First-principles data

formula  space group  case  functional  remark  result
YCu4Al2  I4/mmm  (101) surface, 4.0 Å film  HSE06  -  work function 4.58 eV
Y2CBr2  C2/m  -  PET-MAD-S 1.6+D3(BJ) (machine-learned potential)  -  volume 23.6 Å³ per atom
Fe4PdNi7  P-1  -  HSE06  -  density of states within about 0.4 eV of the Fermi level 0.317 states/eV per atom; spin polarisation near the Fermi level -36.99 %; largest spin moment on one atom 3.376 μB
(001) FePt2 surface  I4/mmm  film thickness 17.0 Å  HSE12s  -  net moment 1.34 μB per atom
Ca5PdAg4  P4/mmm  -  PET-OMAD-S (machine-learned potential)  -  shear modulus (Hill average) 20.81 GPa; Young's modulus (Hill average) 53.97 GPa; elastic constant C11 66.23 GPa; elastic constant C12 33.68 GPa; elastic constant C13 33.58 GPa; elastic constant C33 64.26 GPa
(110) PtCu2Al surface  F-43m  film thickness 6.3 Å  r2SCAN+SOC  -  work function 4.90 eV
Mg2Co4As3P  Amm2  -  r2SCAN  doubtful  bulk modulus 123 GPa
Zr4FeAg  -  (110) slab, thickness ≈ 9 Å  BEEF-vdW  -  work function 3.38 eV
Sr2ZnSb2  Ibam  Te-on-Sb substitution, 1/12 substitution  r2SCAN+D3(BJ)-ATM  doubtful: it includes the strain energy of another functional's geometry  substitution energy -0.59 eV
YC  C2/m  (010) surface, 8.7 Å film  SevenNet-l3i5 (machine-learned potential)  -  surface energy 0.98 J/m²
SrLa2S2F4  I4/mmm  As substituting for S, 1 in 8  r2SCAN  -  net spin moment of the cell 1 μB; largest spin moment on one atom 0.583 μB
Pd2Ge  I4/mmm  -  r2SCAN+rVV10  -  density of states within about 0.2 eV of the Fermi level 0.311 states/eV per atom; mean Fermi velocity 8.954 10⁵ m/s
K2Mg2Si2O7  P-31m  (10-10) surface, 13.2 Å film  sX-LDA  -  calculated band gap 4.46 eV
MgTiFe4  F-43m  Mn-on-Ti substitution, 1/4 substitution  PBEsol  doubtful  density of states within about 0.4 eV of the Fermi level 0.830 states/eV per atom; spin polarisation near the Fermi level 8.72 %; net spin moment of the cell 23.76 μB; largest spin moment on one atom 2.800 μB
1T-VSe2  -  Zr-on-vanadium substitution, 1/9 substitution  r2SCAN+D3(BJ)  not the ground state; doubtful  substitution energy -0.42 eV
(100) WRhPt surface  I4mm  film thickness 6.9 Å  MS-PBEl  -  work function 4.58 eV
(100) Cs2N3Br surface  P4/mbm  film thickness 12.5 Å  HSE06  -  ionization potential 5.73 eV
(100) Ag4Cu surface  P4/nmm  film thickness 5.7 Å  PET-MAD-S 1.6 (machine-learned potential)  doubtful: the cells may differ in a second way, such as a distortion that only some of them made, so their differences needn't come from the stated change  surface energy 1.16 J/m²
Ta3W13  Amm2  neutral W vacancy (site 1 of 7), 32-atom cell  r2SCAN  -  mean outward shift of the defect site's first shell of neighbours -0.038 Å; largest shift of a host atom 0.071 Å
Ni2Cu4Al9  P-3m1  neutral Cu vacancy (next to 8 Al and 3 Cu), 45-atom cell, from the pure elements  HSE06  doubtful: it includes the strain energy of another functional's geometry  defect formation energy 0.67 eV
MgSc2Br6  C2/m  two-dimensional (2D) nanosheet, 3L  HSE06+D3(BJ)  -  density of states within about 0.2 eV of the Fermi level 0.477 states/eV per atom
NiAlNO  P4/nmm  -  PBEsol  -  lowest optical phonon at the zone centre (negative if imaginary) 92.09 cm⁻¹
La2RuPt3As4  P-4m2  -  PBEsol  -  density of states within about 0.4 eV of the Fermi level 0.511 states/eV per atom
PtAu4  I4/m  (101) surface, 10.3 Å film  r2SCAN+SOC  doubtful: it includes the strain energy of another functional's geometry  surface energy 1.29 J/m²